DFT results

- LiZrNiIn [F-43m], neutral In vacancy, 32-atom cell, from the pure elements: hybrid DFT (HSE06) (remark: doubtful: it includes the strain energy of another functional's geometry) formation energy 4.69 eV
- ordered Al0.25In0.75N [Amm2]: DFT-PBEsol shear modulus (Hill average) 54.24 GPa, Young's modulus (Hill average) 143.7 GPa, energy of mixing from AlN and InN in the P42/mnm structure 55.59 meV/atom, Poisson's ratio (Hill average) 0.324, Vickers hardness (empirical estimate) 8.190 GPa, longitudinal speed of sound in a polycrystal 5.883 km/s